compound; system; theory; remark; dTS(F–Si), reacting atoms [Å]; dTS(Si–N), reacting atoms [Å]; dTS(Mo–N), reacting atoms [Å]
amorphous Si3N4 with 4.3 NH2 and 4.3 NH per nm²; "reaction MoOF4 → MoOF3* + F* at a full inhibitor layer of acetylacetone (enol) (bound by Hacac + NH2* → C5H7O2* + NH3; 3.4 per nm²), less one molecule per cell,, 1.16 nm² cell"; r2SCAN+rVV10; "an unconfirmed saddle; one patch of a glass that a learned potential made; other bonds change too; the slab has a lower form"; 1.68; 2.48; 2.12